First-principles data

When the reaction C3H7Cl2OSi* + H* → C3H8Cl2OSi at a full inhibitor layer of trichloro(propyl)silane (bound by Si(nPr)Cl3 + H* → SiC3H7Cl2* + HCl; 2.7 per nm²) on non-crystalline Al$_2$O$_3$ with 7.2 surface OH groups per square nanometer (1.11 nm² of surface per supercell) is calculated with r²SCAN+rVV10 (remark: one patch of a glass that a learned potential made; the slab has a lower form), the Bader net atomic charge of the reacting Al at the saddle point is 2.59 e and the Bader net atomic charge of the reacting H at the saddle point is 0.64 e.